Computed values

crystal & space group & system & method & lowest ω_opt(Γ) (< 0 if imaginary) [cm⁻¹] \\
\hline
cubic Ba2BiO6Ta & #225 & uniaxial strain ε = -0.75% along [001] & GGA-PBE & -138.4 \\
β-LiAl & Fd-3m & -2% biaxial strain in the (111) plane & GGA-PBE & 272.8 \\
trigonal MoSeTe & #164 & -3.6% equibiaxial strain in (0001), other strain components zero & PET-OMAD-S+D3(BJ) (machine-learned potential) & 38.11 \\
InSScTe2 & - & sheet, +2% equibiaxial in-plane strain & PET-OMat-S (machine-learned potential) & -29.33 \\